{"compound": "Ge2SSe", "space_group": "Pmc21", "system": "sheet, 4 layers", "method": "PBE+rVV10L", "remark": "doubtful", "CBM effective mass [m_0]": 0.41}
{"compound": "monoclinic InGaAl4P4As2", "space_group": "C2, no. 5", "system": "neutral aluminum on the gallium site, vs. pure elements, 48 atoms/cell", "method": "PBEsol", "E_f [eV]": -0.3}
{"compound": "WMoTe4", "space_group": "Pmn21", "system": "sheet, 1 layer", "method": "MACE-MPA-0 (machine-learned potential)", "remark": "doubtful: it includes the strain energy of another functional's geometry", "formation energy from the elements [eV/atom]": -0.2}
{"compound": "monoclinic NbWSi4", "space_group": "C2/m, no. 12", "method": "PBEsol", "density of electronic states g(E) within roughly 0.2 eV on either side of the Fermi level [states/eV per atom]": 0.259}
{"compound": "tetragonal LaBeSbO", "space_group": "P4/nmm, no. 129", "system": "neutral lanthanum monovacancy, vs. pure elements, 32 atoms/cell", "method": "PBE", "E_f [eV]": 6.3}
{"compound": "wurtzite AlSb(10-10) slab", "system": "t_film = 3.8 Å", "method": "PET-OMat-S (machine-learned potential)", "surface energy per unit area [J m-2]": 0.4}
{"compound": "TiNbO4", "space_group": "Cmmm", "system": "(100) surface, 10.0 Å film", "method": "WC", "WF [eV]": 5.1}
{"compound": "rhombohedral PbSnI4", "space_group": "R-3m, no. 166", "method": "PBE+D3(BJ)", "bulk modulus B0 [GPa]": 14}
{"compound": "wurtzite InN(10-10) slab", "system": "t_film = 9.3 Å", "method": "PBEsol", "remark": "doubtful: it includes the strain energy of another functional's geometry", "surface energy per unit area [J m-2]": 1.4}
{"compound": "orthorhombic LiZnSb", "space_group": "Cmc2_1, no. 36", "system": "neutral interstitial zinc, vs. pure elements, 24 atoms/cell", "method": "LDA", "E_f [eV]": 1.8}
{"compound": "rhombohedral BiSb7Te12", "space_group": "R3m, no. 160", "method": "HSE03", "remark": "doubtful: the step to a band edge, which was taken from another method's bands, may not hold here", "computed band gap [eV]": 0.0}
{"compound": "SnCuO2", "space_group": "Cm", "method": "rVV10", "Fermi-level density of states [states/eV per atom]": 0.268}